Calculated properties

Task: estimate the SevenNet-0 (machine-learned potential) result for LiZnAlF6 (P-31c).
Answer: formation energy -3.0 eV per atom